1. OH-terminated α-cristobalite SiO<sub>2</sub>(101) with 4.9 single Si-OH groups per nm², band of the antisymmetric Hf-Cl stretch of Cl bonded to Hf (one mode per cell) at the reacting site after the step Ta-O-H* + HfCl4 → Ta-O-HfCl3* + HCl (earlier: TaCl5 binds at O-H and loses Cl as HCl, then H2O replaces the grafted group's Cl with OH, releasing HCl (four times)), A<sub>cell</sub> = 1.6 nm²: r2SCAN+rVV10 (remark: not checked against measurements; the product may have lower forms; less sure, as it couples to atoms that were held) surface-normal component of the infrared intensity per cell 8.8 km/mol
2. zinc-blende Si<sub>0.5</sub>Ge<sub>0.5</sub>, Co at the Si position (CoSi), an ordered alloy, charge 0, spin 1/2, about C3v symmetry, nucleus: Ge with 3 Si at 2.39 to 2.41 Å and 1 Co at 2.40 Å, 2.4 Å from the atom with the most spin, mean of 3 alike: DFT-HSE06 (remark: may be spin-contaminated) integrated spin magnetization in the atom's Voronoi volume -0.156 electrons, site-projected net spin of s character (PAW sphere) -0.010 electrons, atomic p spin population ρ<sub>p</sub> (PAW sphere) -0.109 electrons, N<sub>d</sub>↑ − N<sub>d</sub>↓ in the atom's PAW sphere 0.001 electrons
3. gas-phase formation of ScBr<sub>2</sub>Cl and SiBrCl<sub>3</sub> from ScBr<sub>3</sub> and SiCl<sub>4</sub> via ligand exchange: transition-state theory with Eckart tunneling on PW6B95-D3(BJ)//ωB97X-D3(BJ) (remark: not checked against measurements) decadic logarithm of the reaction rate constant in cm³ per molecule per second at 100 °C in the high-pressure limit -20.1, decadic logarithm of the reaction rate constant in cm³ per molecule per second at 200 °C in the high-pressure limit -19.0, decadic logarithm of the reaction rate constant in cm³ per molecule per second at 300 °C in the high-pressure limit -18.2, decadic logarithm of the reaction rate constant in cm³ per molecule per second at 400 °C in the high-pressure limit -17.7
4. hydroxylated hexagonal La2O3(0001), with 10.0 OH per nm², etch step HF(g) → F (on 1 La) + H (on 1 OH), with the surface's La-O parted (HF splitting its H-F bond, starting over La and O), 1.20 nm² slab model: r2SCAN+rVV10 (remark: not checked against measurements; the surface has many forms, and lower ones may exist; the surface is metastable, as it has a lower form) E<sub>ads</sub> of the reactant (negative if bound) -0.74 eV, ΔE (separated reactants → product) -1.19 eV
5. Ru at the Σ3 (111)[1-10] symmetric tilt grain boundary (coherent twin) in fcc Ir, substituting for Ir, 3.12 solute atoms per nm²: LAK + Landauer transport (remark: the same calculation in r2SCAN missed its lab check on pure metals' clean boundaries; the solute hardly binds there; the solute's site lies off the boundary plane; may not be converged) Δγ<sub>GB</sub> (specific resistance change from the clean GB) 0.0203 fΩ m², specific resistance (resistance × area) 0.120 fΩ m², mean electron reflection probability 18.2 %, Landauer conductance per unit area 1.521 ×10¹⁵ S/m²
6. post-reaction complex of the abstraction Ti(CH<sub>3</sub>)Cl<sub>3</sub> + OH → Ti(CH<sub>2</sub>)Cl<sub>3</sub> + H<sub>2</sub>O in the gas phase, in the doublet electronic state: ωB97X-D3(BJ) d(C–H) for the bond broken by the reaction 3.47 Å, MBO of the C–H bond that breaks in the reaction 0.00, O-H internuclear distance for the bond formed in going from reactants to products 0.97 Å, O–H Mayer BO (bond made in the reaction) 0.95
7. zirconium disilicide in Cmcm, Ar trapped at a vacancy of Zr, argon with 10 Si in its first coordination shell: RPBE on rescaled r2SCAN geometries (remark: not checked against measurements) E<sub>b</sub> of interstitial Ar to the vacancy (no ZPE, E<sub>b</sub> > 0 for attraction) 3.36 eV, vacancy trap binding energy for the argon interstitial (attraction positive, r2SCAN ZPVE included) 3.36 eV
8. amorphous In-Ga-Zn-O (In:Ga:Zn = 5:1:6), Zn atom (bonded to 4 O and 1 H; to 5 O without the defect; 1.95 Å from the defect) at an O vacancy with one H 3.3 Å away (charge -1; as H on metal; the missing O was bonded to 2 In and 2 Zn; the metals nearest to the vacant site are In at 1.6 Å, Zn at 1.8 Å, Zn at 2.0 Å, Zn at 2.3 Å and Zn at 3.6 Å): HSE06 on r2SCAN geometries (remark: such values missed their lab check; a learned potential made the glass; it may ionize in a larger cell; metals trap two of the electrons, and in HSE06 such forms are almost never as stable as charge +1) C_Q(⁶⁷Zn) -21.1 MHz